Simulation summary

Formula	System	Theory	Remark	Initial-state Zn 1s binding-energy shift (relative to its element's mean in the defect-free film) [eV]	Initial-state Zn 1s binding-energy shift (relative to the same atom without the defect) [eV]
amorphous oxide of Ga and Zn in the atomic ratio 1:5	Zn atom (bonded to 4 O; 3.90 Å from the defect) at an O vacancy with one H 2.4 Å away (charge -1; as H on metal; the missing O was bonded to 4 Zn; the metals nearest to the vacant site are Zn at 1.6 Å, Zn at 1.6 Å, Zn at 1.8 Å, Zn at 2.3 Å and Zn at 3.2 Å)	DFT (r2SCAN)	not checked against measurements; a learned potential made the glass; the structure isn't a minimum in HSE06; it may ionize in a larger cell; metals trap two of the electrons, and in HSE06 such forms are almost never as stable as charge +1; without the cell's charged background, about 0.2 eV higher per unit of positive charge; with the core hole its sign may differ	-0.23	-0.14
amorphous oxide of In and Zn in the atomic ratio 1:5	Zn atom (bonded to 4 O; 3.97 Å from the defect) at an O vacancy (charge 0; the missing O was bonded to 1 In and 3 Zn; nearest metals Zn at 1.3 Å, Zn at 1.5 Å, Zn at 2.1 Å, In at 2.6 Å and In at 3.4 Å)	DFT (r2SCAN)	not checked against measurements; a learned potential made the glass; includes a lasting rearrangement of the glass; with the core hole its sign may differ	-0.10	0.05
amorphous oxide of Ga and Zn in the atomic ratio 1:1	Zn atom (with a share of the trapped electrons; neighbours O at 1.92, 2.06 and 2.10 Å; nearest metal Zn at 2.40 Å; 2.42 Å from the defect) at an O vacancy holding one H (charge -1; as H on metal; the missing O was bonded to 2 Ga and 2 Zn; nearest metals Ga at 1.7 Å, Zn at 2.1 Å, Ga at 2.3 Å, Zn at 2.4 Å and Zn at 2.8 Å)	DFT (r2SCAN)	not checked against measurements; a learned potential made the glass; it may ionize in a larger cell; metals trap two of the electrons; without the cell's charged background, about 0.2 eV higher per unit of positive charge; with the core hole its sign may differ	0.22	-0.19
amorphous oxide of Ga and Zn in the atomic ratio 1:2	Zn atom (bonded to 4 O; 3.25 Å from the defect) at an O vacancy with one H 2.1 Å away (charge +1; as H on metal; the missing O was bonded to 3 Ga; the metals nearest to the vacant site are Ga at 1.9 Å, Ga at 2.2 Å, Ga at 2.4 Å, Zn at 2.6 Å and Zn at 2.7 Å)	DFT (r2SCAN)	not checked against measurements; a learned potential made the glass; without the cell's charged background, about 0.2 eV higher per unit of positive charge; with the core hole its sign may differ	-0.11	0.01